- HgGeBr<sub>5</sub>Cl, freestanding sheet: DFT (LDA) calculated electronic band gap 1.41 eV
- delafossite InCuO<sub>2</sub>: TPSS calculated electronic band gap 0.42 eV